Crystal, Symmetry, System, Theory, Remark, Result
HfTi₇C₄N₄, R3m, -, revTPSS, doubtful: it includes the strain energy of another functional's geometry, formation energy -1.4 eV per atom
AlB3As4, R3m, "(11-20) surface, 8.7 Å film", HSE, -, computed minimum vertical band gap 1.426 eV
V3Mn2Al2, R-3m, -, GGA-PBEsol, -, shear sound speed (polycrystalline) 4.100 km s⁻¹; Debye temperature from elastic constants 586.1 K
Sr₂IrO₃, Immm, "(100) surface plane, d_slab = 7.3 Å", r²SCAN, -, DOS within ~0.2 eV of EF 0.398 states/eV per atom
Nb₂W₂STe₇, P3m1, "neutral Nb antisite on the W site (NbW) (next to 3 S and 3 Te), 36-site supercell", rVV10, -, DOS within ~0.4 eV of EF 0.606 states/eV per atom
Fe₃Co₄Si, I4/mmm, "neutral vacant Fe site (VFe) (8-fold site), 32-site supercell", GGA-PBEsol, -, DOS within ~0.4 eV of EF 0.740 states/eV per atom; DOS spin polarization near EF -43.09 %; cell spin magnetic moment 51.32 μB; maximum local spin moment 2.763 μB
C11b Ti₂Pd, -, -, PBEsol+DMFT, -, maximum dynamically screened moment of a d shell in the paramagnetic state 0.110 μB; largest instantaneous d-shell magnetic moment 1.664 μB
Ta₅Nb₃Mn₄In₄, I4mm, -, r²SCAN, -, DOS within ~0.4 eV of EF 0.642 states/eV per atom; excess enthalpy over a mechanical mixture of P4/mmm Nb₂MnIn and P4/mmm Ta₂MnIn -0.326 meV/atom
Sc₃Au₂Ga₄, C2/m, "Zn substituting for Ga (ZnGa) (next to 1 Au and 2 Ga), 1 out of 16", r²SCAN, -, ΔE_sub 0.2 eV
La₆BiSe₅, C2/m, "Te substituting for Se (TeSe) (site 1 of 3), 1 out of 15", DFT-LDA, doubtful: it includes the strain energy of another functional's geometry, ΔE_sub 1.0 eV
Pb₃Cd₅S₆Te₂, Cm, "Se substituting for S (SeS) (site 2 of 6), 1 out of 12", HSE, -, computed largest energy gap near the Fermi level 1.647 eV; computed energy gap between occupied and unoccupied states 1.647 eV
TiTaO₄, P2₁/c, "(010) surface plane, d_slab = 9.4 Å", HSE, -, VBM depth below vacuum 5.7 eV
Ba₃Hf₂MnO₉, P3̄m1, "neutral vacant Hf site (VHf), 30-atom supercell, elemental reference states", GGA-PBEsol, doubtful, energy of formation 14.0 eV
Ge₂Si₃C₃, Pm, "B substituting for Ge (BGe) (site 2 of 2), 1 out of 8", HSE, -, DOS within ~0.4 eV of EF 0.078 states/eV per atom
NaAgIn2Te4, I-4, "Cd substituting for Ag, 1 in 4", PET-OMAD-S (machine-learned potential), -, ΔE_sub -0.4 eV
CaAg₂In, P6₃/mmc, -, SevenNet-l3i5 (machine-learned potential), -, cell volume per atom 24 Å³/atom
ordered Sr₁.₅Ca₀.₅Zn, P4/mmm, "(110) surface plane, d_slab = 10.9 Å", r2SCAN+SOC, -, γ_surf 0.5 J/m2
ScAgSn, P6̄m2, "(112̄0) surface plane, d_slab = 4.7 Å", GGA-PBEsol, -, DOS within ~0.2 eV of EF 1.050 states/eV per atom
KAsF₄, C2, -, GGA-PBEsol, -, cell volume per atom 17 Å³/atom
La₂Cu₂Al₅Ga, Amm2, -, r²SCAN, -, formation energy -0.6 eV per atom
lead diselenide (PbSe₂), I4/mcm, "vanadium substituting for Pb, with 6.25% vanadium", GGA-PBEsol, "doubtful: the moment doesn't fit the electron count, so bands are partly filled on this k-mesh", computed energy gap between occupied and unoccupied states 0.000 eV
Ti₄Fe₂As₃, -, "(010)-cut slab, t_film ≈ 11 Å, surface ∥ parent {10-10}_hex, Zr replacing the outermost Ti", HSE, -, computed band gap Eg 0.0 eV
CaCu₄Zn₄, I4/m, "(100) surface plane, d_slab = 8.2 Å", HSE, "doubtful: the cells may differ in a second way, such as a distortion that only some of them made, so their differences needn't come from the stated change", workfunction 3.7 eV
ScBiS₃, P2₁/m, -, BEEF-vdW, -, computed band gap Eg 1.3 eV